First-principles data

Crystal & Space group & System & Method & Result \\
\hline
orthorhombic Hf$_{4}$Nb$_{2}$TiC$_{7}$ & Imm2 & carbon-site nitrogen ($\mathrm{N_{C}}$) (site 3 of 7), substituted fraction x = 1/14 & PET-OMat-S (machine-learned potential) & substitution energy -2.09 eV \\
trigonal MgBe$_{2}$N$_{2}$ & P-3m1 & (10-11) facet, thickness t = 13.6 Å & DFT (PBEsol) & theoretical band gap 2.83 eV \\